Calculated properties

| crystal | space group | functional | result | measured |
|---|---|---|---|---|
| SnSe2 | P63/mmc, no. 194 | r2SCAN+D3(BJ) | calculated density 6.151 g/cm^3; average nearest-neighbour interatomic distance 2.779 Å; cell parameter a 3.796 Å; cell length c 11.97 Å; minimum distance from Sn to any other atom 2.779 Å | SnSe2 (trigonal, P-3m1): density = 6.01 g/cm³ |
| Hf2TaMo3 | P4mm, no. 99 | GGA-PBEsol | calculated density 13.18 g/cm^3; average nearest-neighbour interatomic distance 2.746 Å; cell parameter a 3.221 Å; cell length c 10.03 Å; average distance from the Hf site to its 14 nearest neighbors 3.038 Å | - |
| SrMgCdN2 | I4mm, no. 107 | r2SCAN meta-GGA | calculated density 4.827 g/cm^3; average nearest-neighbour interatomic distance 2.138 Å; cell parameter a 3.618 Å; cell length c 13.27 Å; average distance from the Cd site to its 2 nearest neighbors 2.048 Å | - |
| InGeSbTe3 | P3m1, no. 156 | r2SCAN meta-GGA | calculated density 6.285 g/cm^3; average nearest-neighbour interatomic distance 3.049 Å; cell parameter a 4.371 Å; cell length c 11.05 Å; average distance from the Sb site to its 6 nearest neighbors 3.103 Å | - |
| TaNbPd10 | C2/m, no. 12 | r2SCAN meta-GGA | calculated density 12.20 g/cm^3; average nearest-neighbour interatomic distance 2.722 Å; cell parameter a 7.921 Å; cell parameter along the b axis 7.924 Å; cell length c 6.133 Å; conventional-cell β 108.8 degrees | - |
| Sr2CaAl3 | P4/mmm, no. 123 | r2SCAN meta-GGA | calculated density 2.823 g/cm^3; average nearest-neighbour interatomic distance 3.300 Å; cell parameter a 3.827 Å; cell length c 11.90 Å; average first-shell bond length around the Al site 3.512 Å | - |
| Ba2AuAs | R-3m | r2SCAN meta-GGA | calculated density 5.983 g/cm^3; average nearest-neighbour interatomic distance 3.313 Å; cell parameter a 4.814 Å; cell length c 22.67 Å; average distance from the As site to its 6 nearest neighbors 3.263 Å | - |
| CsScS2 | C2/c | r2SCAN meta-GGA | calculated density 2.778 g/cm^3; average nearest-neighbour interatomic distance 2.746 Å; cell parameter a 8.469 Å; cell parameter along the b axis 11.88 Å; cell length c 6.501 Å; conventional-cell β 117.8 degrees | - |
| BeCd2Zn2Se5 | Imm2, no. 44 | r2SCAN meta-GGA | calculated density 5.300 g/cm^3; average nearest-neighbour interatomic distance 2.447 Å; cell parameter a 4.022 Å; cell parameter along the b axis 4.022 Å; cell length c 29.42 Å; average distance from the Se site to its 4 nearest neighbors 2.497 Å | - |
| CaCuGeSi2 | I4mm, no. 107 | r2SCAN meta-GGA | calculated density 4.393 g/cm^3; average nearest-neighbour interatomic distance 2.537 Å; cell parameter a 4.227 Å; cell length c 9.832 Å; average distance from the Cu site to its 5 nearest neighbors 2.380 Å | - |
| Sr2Zn4GaSnGe2 | Amm2 | r2SCAN meta-GGA | calculated density 6.044 g/cm^3; average nearest-neighbour interatomic distance 2.717 Å; cell parameter a 6.249 Å; cell parameter along the b axis 6.234 Å; cell length c 10.87 Å; average distance from the Sn site to its 5 nearest neighbors 2.722 Å | - |
| Mg2Rh2P | P4/mbm, no. 127 | r2SCAN meta-GGA | calculated density 6.028 g/cm^3; average nearest-neighbour interatomic distance 2.421 Å; cell parameter a 6.053 Å; cell length c 4.291 Å; average distance from the Rh site to its 2 nearest neighbors 2.278 Å | - |
| CdSn3 | I4/mmm, no. 139 | GGA-PBEsol | calculated density 7.639 g/cm^3; average nearest-neighbour interatomic distance 3.215 Å; cell parameter a 4.547 Å; cell length c 9.851 Å; average distance from the Cd site to its 12 nearest neighbors 3.306 Å | - |
| AgAl3Bi2Te2 | P-4m2, no. 115 | r2SCAN meta-GGA | calculated density 5.675 g/cm^3; average nearest-neighbour interatomic distance 2.717 Å; cell parameter a 4.434 Å; cell length c 12.83 Å; average distance from the Bi site to its 4 nearest neighbors 2.735 Å | - |
| Hg7S2Se2Te3 | C2/m, no. 12 | r2SCAN meta-GGA | calculated density 9.516 g/cm^3; average nearest-neighbour interatomic distance 2.809 Å; cell parameter a 18.30 Å; cell parameter along the b axis 4.047 Å; cell length c 10.24 Å; conventional-cell β 112.5 degrees | - |
| BeZnGeSiAs4 | I-4 | r2SCAN meta-GGA | calculated density 4.772 g/cm^3; average nearest-neighbour interatomic distance 2.330 Å; cell parameter a 5.495 Å; cell length c 10.94 Å; average distance from the Zn site to its 4 nearest neighbors 2.423 Å | - |